DFT results

Task: estimate the GFN1-xTB (tight binding) result for neutral Nb_i in Nb (#139) (referenced to the elemental phases, 32 atoms per supercell, biaxial ε∥ = +1.5% in (001)).
Answer: ΔEf 4.9 eV

Task: estimate the PBE+D3(BJ) result for a neutral Sb vacancy in BiSbSe3 (R3m) (35-atom cell, from the pure elements).
Answer: ΔEf 2.3 eV

Task: estimate the DFT (LDA) result for neutral V_Se (next to 2 Sn and 1 Zr) in SnZrS2Se2 (#6) (24-atom supercell, referenced to the pure elements).
Answer: ΔEf 0.9 eV

Task: estimate the SCAN result for neutral Nb_i in NbTaY2O8 (#5) (24-atom supercell, referenced to the pure elements) (remark: doubtful: it includes the strain energy of another functional's geometry).
Answer: ΔEf 3.5 eV

Task: estimate the PBEsol+D3(BJ) result for neutral Mg_Sn (site 2 of 2) in Sn3MgO4 (#25) (32-atom supercell, referenced to the pure elements) (remark: doubtful: it includes the strain energy of another functional's geometry).
Answer: ΔEf -1.7 eV

Q: What does SevenNet-l3i5 (machine-learned potential) give for a neutral Na-on-Li antisite in NaLiNb2O6 (R3) (40-atom cell, from the pure elements)?
A: The ΔEf is 0.3 eV.

Q: What does MACE-MPA-0 (machine-learned potential) give for a neutral Hf vacancy (next to 6 C) in Hf5C2N3 (C2/m) (30-atom cell, from the pure elements)?
A: The ΔEf is 6.7 eV.

Q: What does DFT-PBEsol give for neutral O_i in fcc K (27-atom supercell, referenced to the pure elements)?
A: The ΔEf is -3.2 eV.

Q: What does DFT-PBE give for a neutral Ge vacancy (4-fold site) in Ge3Si3N8 (R-3m) (28-atom cell, from the pure elements)?
A: The ΔEf is 7.6 eV.

Task: estimate the DFT (LDA) result for a neutral vanadium-on-tantalum antisite in VTaN (#129) (24-atom supercell, referenced to the pure elements) (remark: doubtful: it includes the strain energy of another functional's geometry).
Answer: ΔEf 0.6 eV

Task: estimate the PBEsol+D3 result for a neutral Te vacancy (site 4 of 6) in BiSb3Te6 (Cm) (30-atom cell, from the pure elements) (remark: doubtful: it includes the strain energy of another functional's geometry).
Answer: ΔEf 1.8 eV

Q: What does LAK give for neutral O_i in Sn2CdMgO6 (#146) (40-atom supercell, referenced to the pure elements) (remark: doubtful: it includes the strain energy of another functional's geometry)?
A: The ΔEf is 1.5 eV.

Q: What does DFT-PBEsol give for neutral V_Zr in ZrCe2S6 (#164) (36-atom supercell, referenced to the pure elements)?
A: The ΔEf is 5.9 eV.

Task: estimate the DFT-PBEsol result for neutral V_O (site 1 of 2) in Ti3Sr2BaO9 (#164) (30-atom supercell, referenced to the pure elements).
Answer: ΔEf 5.3 eV

Task: estimate the DFT-PBE result for a neutral Si vacancy (next to 2 Ge and 2 Si) in GeSi2 (Imm2) (30-atom cell, Ge-rich).
Answer: ΔEf 3.2 eV

Q: What does DFT-PBEsol give for neutral V_Nb in NbScSi4 (#139) (24-atom supercell, referenced to the pure elements)?
A: The ΔEf is 2.2 eV.

Q: What does MACE-MPA-0 (machine-learned potential) give for neutral V_Pb in PbMgI4 (#164) (24-atom supercell, referenced to the pure elements) (remark: doubtful: it includes the strain energy of another functional's geometry)?
A: The ΔEf is 2.5 eV.

Task: estimate the DFT-PBE result for a neutral Zr vacancy (site 2 of 2) in Zr2GeSiO8 (I-4) (24-atom cell, from the pure elements) (remark: doubtful: it includes the strain energy of another functional's geometry).
Answer: ΔEf 16.6 eV

Q: What does MACE-MPA-0 (machine-learned potential) give for neutral Ba_i in BaLi2Si (#59) (32-atom supercell, referenced to the pure elements)?
A: The ΔEf is 1.4 eV.

Q: What does DFT-PBEsol give for a neutral Al vacancy in MgInAlO4 (Imma) (28-atom cell, from the pure elements)?
A: The ΔEf is 11.3 eV.

Task: estimate the DFT-PBEsol result for a neutral N vacancy (site 2 of 6) in ScGa2Al3N6 (Cm) (36-atom cell, from the pure elements).
Answer: ΔEf 4.4 eV

Task: estimate the PBE+D3(BJ) result for neutral V_S (site 2 of 3) in Sn2Hf2S3Se5 (#6) (24-atom supercell, referenced to the pure elements) (remark: doubtful).
Answer: ΔEf 1.8 eV

Task: estimate the DFT-PBE result for neutral O_i in stishovite (SiO2) (#136) (-3.6% biaxial (001) strain, 24-atom supercell, Si-rich conditions).
Answer: ΔEf 10.0 eV

Task: estimate the SevenNet-0 (machine-learned potential) result for neutral V_C (site 1 of 5) in Nb2Ta2HfC5 (#8) (30-atom supercell, referenced to the pure elements).
Answer: ΔEf 0.9 eV